First-principles data

1. Sn₄Se₃S in #221, at the lattice parameters of Pb₄Se₃S: optB88-vdW shear modulus (VRH average) 25.98 GPa, Young's modulus (Voigt–Reuss–Hill average) 64.00 GPa, second-order elastic constant C11 97.15 GPa, second-order elastic constant C12 11.11 GPa, second-order elastic constant C44 18.30 GPa, isotropic Poisson ratio (VRH) 0.232
2. LaLuF6 in P2/m: PBEsol shear modulus (VRH average) 34.20 GPa, Young's modulus (Voigt–Reuss–Hill average) 89.29 GPa, isotropic Poisson ratio (VRH) 0.306, longitudinal wave velocity of the polycrystalline aggregate 4.632 km s⁻¹, aggregate shear-wave velocity V_S 2.451 km s⁻¹, Debye temperature from elastic wave velocities 326.4 K